Calculated properties

crystal; space group; functional; result
CuSc5Te8; F-43m; r²SCAN+rVV10 and r²SCAN; "elastic constant (C11) 68.0 GPa; elastic constant (C12) 47.0 GPa; elastic constant (C44) 20.4 GPa"
ordered CuAlTe0.5S1.5; C2; r2SCAN; "elastic constant (C44) 46.1 GPa; elastic constant (C55) 31.2 GPa; elastic constant (C66) 47.3 GPa; elastic constant (C15) -12.9 GPa; elastic constant (C25) 1.6 GPa; elastic constant (C35) 14.1 GPa"